When gaseous AgCl(C2H4) (name: chloro(ethylene)silver) is calculated with binary-encounter-Bethe (BEB) theory on Hartree-Fock orbitals with an ωB97M-V threshold (remark: not checked against measurements; Hartree-Fock's electronic state may differ from DFT's), the total electron-impact ionization cross section at 70 eV is 13.4 Å², the total electron-impact ionization cross section at 100 eV is 13.1 Å², the total electron-impact ionization cross section at 200 eV is 10.6 Å², the total electron-impact ionization cross section at 500 eV is 6.35 Å² and the total electron-impact ionization cross section at 1000 eV is 3.89 Å².
We ran binary-encounter-Bethe (BEB) theory on Hartree-Fock orbitals with an ωB97M-V threshold on gaseous CMe2 (name: dimethylcarbon) (remark: not checked against measurements; a ground state's spin is unsure) and found that its total electron-impact ionization cross section at 70 eV is 8.11 Å², its total electron-impact ionization cross section at 100 eV is 7.86 Å², its total electron-impact ionization cross section at 200 eV is 6.17 Å², its total electron-impact ionization cross section at 500 eV is 3.59 Å² and its total electron-impact ionization cross section at 1000 eV is 2.17 Å².
When gaseous MoClBr2 (name: dibromochloromolybdenum) is calculated with binary-encounter-Bethe (BEB) theory on Hartree-Fock orbitals with an ωB97M-V threshold (remark: not checked against measurements; Hartree-Fock's electronic state may differ from DFT's), the total electron-impact ionization cross section at 70 eV is 14.6 Å², the total electron-impact ionization cross section at 100 eV is 14.0 Å², the total electron-impact ionization cross section at 200 eV is 10.8 Å², the total electron-impact ionization cross section at 500 eV is 6.22 Å² and the total electron-impact ionization cross section at 1000 eV is 3.74 Å².
We ran binary-encounter-Bethe (BEB) theory on Hartree-Fock orbitals with an ωB97M-V threshold on gaseous B(SiH3) (name: (silyl)boron) (remark: not checked against measurements; a structure keeps a stray imaginary mode) and found that its total electron-impact ionization cross section at 70 eV is 6.93 Å², its total electron-impact ionization cross section at 100 eV is 6.38 Å², its total electron-impact ionization cross section at 200 eV is 4.66 Å², its total electron-impact ionization cross section at 500 eV is 2.56 Å² and its total electron-impact ionization cross section at 1000 eV is 1.51 Å².
When gaseous Se(SiH3)2 (name: bis(silyl)selenium) is calculated with binary-encounter-Bethe (BEB) theory on Hartree-Fock orbitals with an ωB97M-V threshold (remark: not checked against measurements), the total electron-impact ionization cross section at 70 eV is 12.7 Å², the total electron-impact ionization cross section at 100 eV is 11.7 Å², the total electron-impact ionization cross section at 200 eV is 8.59 Å², the total electron-impact ionization cross section at 500 eV is 4.73 Å² and the total electron-impact ionization cross section at 1000 eV is 2.79 Å².
We ran binary-encounter-Bethe (BEB) theory on Hartree-Fock orbitals with an ωB97M-V threshold on gaseous Ir(CO) (name: carbonyliridium) (remark: not checked against measurements; Hartree-Fock's electronic state may differ from DFT's) and found that its total electron-impact ionization cross section at 70 eV is 8.92 Å², its total electron-impact ionization cross section at 100 eV is 8.78 Å², its total electron-impact ionization cross section at 200 eV is 7.19 Å², its total electron-impact ionization cross section at 500 eV is 4.36 Å² and its total electron-impact ionization cross section at 1000 eV is 2.68 Å².
When gaseous SiF(NMe2)3 (name: tris(dimethylamino)fluorosilane) is calculated with binary-encounter-Bethe (BEB) theory on Hartree-Fock orbitals with an ωB97M-V threshold (remark: not checked against measurements), the total electron-impact ionization cross section at 70 eV is 26.5 Å², the total electron-impact ionization cross section at 100 eV is 26.2 Å², the total electron-impact ionization cross section at 200 eV is 21.2 Å², the total electron-impact ionization cross section at 500 eV is 12.6 Å² and the total electron-impact ionization cross section at 1000 eV is 7.65 Å².
When gaseous CuEt (name: ethylcopper) is calculated with binary-encounter-Bethe (BEB) theory on Hartree-Fock orbitals with an ωB97M-V threshold (remark: not checked against measurements; Hartree-Fock's electronic state may differ from DFT's), the total electron-impact ionization cross section at 70 eV is 8.59 Å², the total electron-impact ionization cross section at 100 eV is 8.71 Å², the total electron-impact ionization cross section at 200 eV is 7.60 Å², the total electron-impact ionization cross section at 500 eV is 4.98 Å² and the total electron-impact ionization cross section at 1000 eV is 3.20 Å².
When gaseous AuCl(PH3) (name: chloro(phosphine)gold) is calculated with binary-encounter-Bethe (BEB) theory on Hartree-Fock orbitals with an ωB97M-V threshold (remark: not checked against measurements; Hartree-Fock's electronic state may differ from DFT's), the total electron-impact ionization cross section at 70 eV is 13.6 Å², the total electron-impact ionization cross section at 100 eV is 13.1 Å², the total electron-impact ionization cross section at 200 eV is 10.4 Å², the total electron-impact ionization cross section at 500 eV is 6.08 Å² and the total electron-impact ionization cross section at 1000 eV is 3.68 Å².
When gaseous ZnCl(NMe2) (name: chloro(dimethylamido)zinc) is calculated with binary-encounter-Bethe (BEB) theory on Hartree-Fock orbitals with an ωB97M-V threshold (remark: not checked against measurements), the total electron-impact ionization cross section at 70 eV is 13.4 Å², the total electron-impact ionization cross section at 100 eV is 13.2 Å², the total electron-impact ionization cross section at 200 eV is 10.8 Å², the total electron-impact ionization cross section at 500 eV is 6.62 Å² and the total electron-impact ionization cross section at 1000 eV is 4.13 Å².
When gaseous Fe(CO)5 (name: pentacarbonyliron) is calculated with binary-encounter-Bethe (BEB) theory on Hartree-Fock orbitals with an ωB97M-V threshold (remark: not checked against measurements; its ionization threshold is unsure; Hartree-Fock's electronic state may differ from DFT's), the total electron-impact ionization cross section at 70 eV is 14.6 Å², the total electron-impact ionization cross section at 100 eV is 15.4 Å², the total electron-impact ionization cross section at 200 eV is 13.8 Å², the total electron-impact ionization cross section at 500 eV is 8.98 Å² and the total electron-impact ionization cross section at 1000 eV is 5.69 Å².
When gaseous TeMe(SH) (name: methyl(sulfanyl)tellurium) is calculated with binary-encounter-Bethe (BEB) theory on Hartree-Fock orbitals with an ωB97M-V threshold (remark: not checked against measurements), the total electron-impact ionization cross section at 70 eV is 12.2 Å², the total electron-impact ionization cross section at 100 eV is 11.3 Å², the total electron-impact ionization cross section at 200 eV is 8.36 Å², the total electron-impact ionization cross section at 500 eV is 4.65 Å² and the total electron-impact ionization cross section at 1000 eV is 2.75 Å².
When gaseous GaMe3(PH3) (name: trimethyl(phosphine)gallium) is calculated with binary-encounter-Bethe (BEB) theory on Hartree-Fock orbitals with an ωB97M-V threshold (remark: not checked against measurements), the total electron-impact ionization cross section at 70 eV is 17.3 Å², the total electron-impact ionization cross section at 100 eV is 16.6 Å², the total electron-impact ionization cross section at 200 eV is 13.0 Å², the total electron-impact ionization cross section at 500 eV is 7.64 Å² and the total electron-impact ionization cross section at 1000 eV is 4.68 Å².
We ran binary-encounter-Bethe (BEB) theory on Hartree-Fock orbitals with an ωB97M-V threshold on gaseous SeI2 (name: selenium diiodide) (remark: not checked against measurements) and found that its total electron-impact ionization cross section at 70 eV is 14.2 Å², its total electron-impact ionization cross section at 100 eV is 12.9 Å², its total electron-impact ionization cross section at 200 eV is 9.33 Å², its total electron-impact ionization cross section at 500 eV is 5.09 Å² and its total electron-impact ionization cross section at 1000 eV is 2.99 Å².
When gaseous GeCl(NMe2) (name: chloro(dimethylamido)germanium) is calculated with binary-encounter-Bethe (BEB) theory on Hartree-Fock orbitals with an ωB97M-V threshold (remark: not checked against measurements), the total electron-impact ionization cross section at 70 eV is 14.3 Å², the total electron-impact ionization cross section at 100 eV is 13.7 Å², the total electron-impact ionization cross section at 200 eV is 10.6 Å², the total electron-impact ionization cross section at 500 eV is 6.10 Å² and the total electron-impact ionization cross section at 1000 eV is 3.67 Å².
When gaseous Cu(NH2) (name: amidocopper) is calculated with binary-encounter-Bethe (BEB) theory on Hartree-Fock orbitals with an ωB97M-V threshold (remark: not checked against measurements; Hartree-Fock's electronic state may differ from DFT's), the total electron-impact ionization cross section at 70 eV is 5.94 Å², the total electron-impact ionization cross section at 100 eV is 6.11 Å², the total electron-impact ionization cross section at 200 eV is 5.52 Å², the total electron-impact ionization cross section at 500 eV is 3.76 Å² and the total electron-impact ionization cross section at 1000 eV is 2.46 Å².
When gaseous AsOI (name: iodooxoarsenic) is calculated with binary-encounter-Bethe (BEB) theory on Hartree-Fock orbitals with an ωB97M-V threshold (remark: not checked against measurements), the total electron-impact ionization cross section at 70 eV is 9.58 Å², the total electron-impact ionization cross section at 100 eV is 9.05 Å², the total electron-impact ionization cross section at 200 eV is 6.90 Å², the total electron-impact ionization cross section at 500 eV is 3.93 Å² and the total electron-impact ionization cross section at 1000 eV is 2.35 Å².
When gaseous Si(SH)2 (name: bis(sulfanyl)silicon) is calculated with binary-encounter-Bethe (BEB) theory on Hartree-Fock orbitals with an ωB97M-V threshold (remark: not checked against measurements), the total electron-impact ionization cross section at 70 eV is 11.3 Å², the total electron-impact ionization cross section at 100 eV is 10.5 Å², the total electron-impact ionization cross section at 200 eV is 7.69 Å², the total electron-impact ionization cross section at 500 eV is 4.25 Å² and the total electron-impact ionization cross section at 1000 eV is 2.51 Å².
When gaseous InMe2(OH) (name: hydroxodimethylindium) is calculated with binary-encounter-Bethe (BEB) theory on Hartree-Fock orbitals with an ωB97M-V threshold (remark: not checked against measurements), the total electron-impact ionization cross section at 70 eV is 11.5 Å², the total electron-impact ionization cross section at 100 eV is 11.5 Å², the total electron-impact ionization cross section at 200 eV is 9.47 Å², the total electron-impact ionization cross section at 500 eV is 5.80 Å² and the total electron-impact ionization cross section at 1000 eV is 3.59 Å².
We ran binary-encounter-Bethe (BEB) theory on Hartree-Fock orbitals with an ωB97M-V threshold on gaseous InH2I (name: dihydridoiodoindium) (remark: not checked against measurements) and found that its total electron-impact ionization cross section at 70 eV is 10.1 Å², its total electron-impact ionization cross section at 100 eV is 9.44 Å², its total electron-impact ionization cross section at 200 eV is 7.19 Å², its total electron-impact ionization cross section at 500 eV is 4.18 Å² and its total electron-impact ionization cross section at 1000 eV is 2.54 Å².
When gaseous tBuI (name: tert-butyl iodide) is calculated with binary-encounter-Bethe (BEB) theory on Hartree-Fock orbitals with an ωB97M-V threshold (remark: not checked against measurements), the total electron-impact ionization cross section at 70 eV is 16.1 Å², the total electron-impact ionization cross section at 100 eV is 15.3 Å², the total electron-impact ionization cross section at 200 eV is 11.7 Å², the total electron-impact ionization cross section at 500 eV is 6.65 Å² and the total electron-impact ionization cross section at 1000 eV is 3.98 Å².
When gaseous Mo(OH)3 (name: trihydroxomolybdenum) is calculated with binary-encounter-Bethe (BEB) theory on Hartree-Fock orbitals with an ωB97M-V threshold (remark: not checked against measurements; Hartree-Fock's electronic state may differ from DFT's), the total electron-impact ionization cross section at 70 eV is 9.57 Å², the total electron-impact ionization cross section at 100 eV is 9.76 Å², the total electron-impact ionization cross section at 200 eV is 8.35 Å², the total electron-impact ionization cross section at 500 eV is 5.20 Å² and the total electron-impact ionization cross section at 1000 eV is 3.23 Å².
When gaseous InMe2(vinyl) (name: dimethyl(vinyl)indium) is calculated with binary-encounter-Bethe (BEB) theory on Hartree-Fock orbitals with an ωB97M-V threshold (remark: not checked against measurements), the total electron-impact ionization cross section at 70 eV is 15.2 Å², the total electron-impact ionization cross section at 100 eV is 14.8 Å², the total electron-impact ionization cross section at 200 eV is 11.8 Å², the total electron-impact ionization cross section at 500 eV is 7.01 Å² and the total electron-impact ionization cross section at 1000 eV is 4.29 Å².
We ran binary-encounter-Bethe (BEB) theory on Hartree-Fock orbitals with an ωB97M-V threshold on gaseous Sc(SiH3)3 (name: tris(silyl)scandium) (remark: not checked against measurements; Hartree-Fock's electronic state may differ from DFT's) and found that its total electron-impact ionization cross section at 70 eV is 18.1 Å², its total electron-impact ionization cross section at 100 eV is 16.6 Å², its total electron-impact ionization cross section at 200 eV is 12.2 Å², its total electron-impact ionization cross section at 500 eV is 6.74 Å² and its total electron-impact ionization cross section at 1000 eV is 3.99 Å².
We ran binary-encounter-Bethe (BEB) theory on Hartree-Fock orbitals with an ωB97M-V threshold on gaseous CuH2 (name: copper dihydride) (remark: not checked against measurements; its ionization threshold is unsure; Hartree-Fock's electronic state may differ from DFT's) and found that its total electron-impact ionization cross section at 70 eV is 4.00 Å², its total electron-impact ionization cross section at 100 eV is 3.92 Å², its total electron-impact ionization cross section at 200 eV is 3.32 Å², its total electron-impact ionization cross section at 500 eV is 2.20 Å² and its total electron-impact ionization cross section at 1000 eV is 1.43 Å².
We ran binary-encounter-Bethe (BEB) theory on Hartree-Fock orbitals with an ωB97M-V threshold on gaseous As(OH) (name: hydroxoarsenic) (remark: not checked against measurements) and found that its total electron-impact ionization cross section at 70 eV is 5.56 Å², its total electron-impact ionization cross section at 100 eV is 5.33 Å², its total electron-impact ionization cross section at 200 eV is 4.17 Å², its total electron-impact ionization cross section at 500 eV is 2.43 Å² and its total electron-impact ionization cross section at 1000 eV is 1.47 Å².
When gaseous AlMe2(NEtMe) (name: (ethylmethylamido)dimethylaluminium) is calculated with binary-encounter-Bethe (BEB) theory on Hartree-Fock orbitals with an ωB97M-V threshold (remark: not checked against measurements), the total electron-impact ionization cross section at 70 eV is 19.4 Å², the total electron-impact ionization cross section at 100 eV is 18.8 Å², the total electron-impact ionization cross section at 200 eV is 14.7 Å², the total electron-impact ionization cross section at 500 eV is 8.53 Å² and the total electron-impact ionization cross section at 1000 eV is 5.14 Å².
We ran binary-encounter-Bethe (BEB) theory on Hartree-Fock orbitals with an ωB97M-V threshold on gaseous IrF(CO)2 (name: dicarbonylfluoroiridium) (remark: not checked against measurements; Hartree-Fock's electronic state may differ from DFT's) and found that its total electron-impact ionization cross section at 70 eV is 10.4 Å², its total electron-impact ionization cross section at 100 eV is 10.8 Å², its total electron-impact ionization cross section at 200 eV is 9.39 Å², its total electron-impact ionization cross section at 500 eV is 5.95 Å² and its total electron-impact ionization cross section at 1000 eV is 3.73 Å².
When gaseous NiI2 (name: nickel diiodide) is calculated with binary-encounter-Bethe (BEB) theory on Hartree-Fock orbitals with an ωB97M-V threshold (remark: not checked against measurements; Hartree-Fock's electronic state may differ from DFT's), the total electron-impact ionization cross section at 70 eV is 12.9 Å², the total electron-impact ionization cross section at 100 eV is 11.9 Å², the total electron-impact ionization cross section at 200 eV is 8.97 Å², the total electron-impact ionization cross section at 500 eV is 5.21 Å² and the total electron-impact ionization cross section at 1000 eV is 3.18 Å².
When gaseous ZrOI2 (name: diiodooxozirconium) is calculated with binary-encounter-Bethe (BEB) theory on Hartree-Fock orbitals with an ωB97M-V threshold (remark: not checked against measurements; Hartree-Fock's electronic state may differ from DFT's), the total electron-impact ionization cross section at 70 eV is 15.0 Å², the total electron-impact ionization cross section at 100 eV is 14.1 Å², the total electron-impact ionization cross section at 200 eV is 10.7 Å², the total electron-impact ionization cross section at 500 eV is 6.07 Å² and the total electron-impact ionization cross section at 1000 eV is 3.64 Å².
When gaseous NbO(NH2)3 (name: triamidooxoniobium) is calculated with binary-encounter-Bethe (BEB) theory on Hartree-Fock orbitals with an ωB97M-V threshold (remark: not checked against measurements; Hartree-Fock's electronic state may differ from DFT's; a structure keeps a stray imaginary mode), the total electron-impact ionization cross section at 70 eV is 12.9 Å², the total electron-impact ionization cross section at 100 eV is 12.9 Å², the total electron-impact ionization cross section at 200 eV is 10.6 Å², the total electron-impact ionization cross section at 500 eV is 6.44 Å² and the total electron-impact ionization cross section at 1000 eV is 3.96 Å².
When gaseous Hf(GeH3)Cl3 (name: trichloro(germyl)hafnium) is calculated with binary-encounter-Bethe (BEB) theory on Hartree-Fock orbitals with an ωB97M-V threshold (remark: not checked against measurements; Hartree-Fock's electronic state may differ from DFT's), the total electron-impact ionization cross section at 70 eV is 16.9 Å², the total electron-impact ionization cross section at 100 eV is 16.1 Å², the total electron-impact ionization cross section at 200 eV is 12.4 Å², the total electron-impact ionization cross section at 500 eV is 7.08 Å² and the total electron-impact ionization cross section at 1000 eV is 4.24 Å².